Computed values

Formula	System	Functional	Remark	Core-level Ir 4f7/2 binding energy (from the Fermi level, calibrated to one measured line) [eV]	Core-level Ir 4f7/2 binding-energy shift (relative to the substrate's own line) [eV]
(2×2)-O_fcc/Ir(111) at θ_O = 0.25	surface Ir atom (bonded to 9 Ir, and to Si of the adsorbate; 1.2 Å below the adsorbate-free surface's top heavy atom) beside reacted SiH3(NEt2) (split into C4H11NSi (on Ir and O), OH (with O from the slab, with no bond to the surface) and H (on Ir)), coverage 0.98 per nm²	RPBE ΔSCF on r2SCAN+rVV10 geometries	its lab check passed, but had no case like this; other products may be lower	60.58	-0.23